First-principles data

Q: What does HISS give for an O vacancy with added Cl near the interface of nitrided SiO2 on the polar faces of 4H-SiC (0.9 Å into the amorphous SiO2 from interface 1, the Si face, (0001), of 4H-SiC against nitrided SiO2) (remark: one site in one model; shallow levels aren't counted)?
A: The stable charge with the Fermi level at the VBM of 4H-SiC is 1 e and the stable charge with the Fermi level at the CBM of 4H-SiC is -1 e.